Computed values

| compound | space group | case | functional | remark | result | experimental value |
|---|---|---|---|---|---|---|
| In3Te3Y10 | No. 189 | V_In (q = 0), 32-atom cell | LDA | - | density of states within about 0.4 eV of the Fermi energy 0.924 states/eV per atom | - |
| AsIn2P | No. 123 | - | PET-OMAD-S (machine-learned potential) | - | atomic volume 21.5 A^3/atom | - |
| C3Nb3Zr | No. 160 | (11-20)-oriented surface, 6.3 Å film | MACE-MPA-0 (machine-learned potential) | - | E_surf 2.48 J m-2 | - |
| Cd2P2Ra | No. 164 | Te_P, 1 in 12 | HSE | - | calculated max. energy gap near EF 1.089 eV; calculated HOMO-LUMO gap 0.000 eV | - |
| Mg5Zn4 | I4/mmm | (100) surface, 17.5 Å film | GGA-PBEsol | - | density of states within about 0.2 eV of the Fermi energy 0.399 states/eV per atom | - |
| Sc2S3 | Fddd | (001) surface, 5.5 Å film | HSE | - | calculated Eg 2.65 eV | bulk Sc2S3 (Fddd): band gap 2.8 eV |
| Nb8AsP7 | P1 | neutral O interstitial, 32-atom cell, from the pure elements | GGA-PBEsol | - | energy of formation -1.33 eV | - |
| AgPrSb2 | No. 129 | (100)-oriented surface, 6.5 Å film | MACE-MPA-0 (machine-learned potential) | - | E_surf 0.89 J m-2 | - |
| YPd2Si2 | I4/mmm | - | LDA | - | density of states within about 0.4 eV of the Fermi energy 0.503 states/eV per atom | - |
| TaSiP | - | (100) film, about 8 Å thick (on the ordered crystal's own axes) | r²SCAN | - | calculated Eg 0.00 eV | - |
| HfTa3C2 | P-3m1 | - | MACE-MPA-0 (machine-learned potential) | - | C44 58.26 GPa; νH 0.317 | - |
| NiRuY2 | No. 123 | Ta_Y, 1 in 16 | HSE | - | energy of substitution 0.45 eV | - |
| AlGaMn4 | - | thin film exposing the (100) face, about 8 Å thick ({110} on the underlying tetragonal axes), with Cd for the outermost Al | GGA-PBEsol | doubtful | net magnetic moment μ 0.00 Bohr magnetons per atom | - |
| Ba3Cu4P4 | P-3m1 | Sr substituting for Ba (site 2 of 2), 1 in 9 | HSE | - | density of states within about 0.4 eV of the Fermi energy 0.303 states/eV per atom | - |
| AsP3 | Pm | sheet, 2 layers | r²SCAN+D3(BJ) | - | calculated lowest direct bandgap 1.379 eV | - |
| Fe3Ir | No. 59 | (100)-oriented surface, 6.0 Å film | PBEsol+DMFT | - | largest paramagnetic-state d-shell local moment at long times 1.700 μB; largest equal-time local magnetic moment of any d shell 2.393 μB; quasiparticle mass enhancement 2.934 | - |